Simulation summary

Sc4Co2NiZn in R-3m | MACE-MPA-0 (machine-learned potential) | K$_0$: 105 GPa
GeS$_2$ in P3$_1$21 | PET-MAD-S 1.6 (machine-learned potential) | K$_0$: 31 GPa; vs observed: GeS2 (amorphous): bulk modulus 13.5 GPa
Au$_2$PbGa$_2$ in P6$_3$/mmc | HSE06 | K$_0$: 71 GPa
LiBa2RuO6 in Fm-3m | r2SCAN | K$_0$: 96 GPa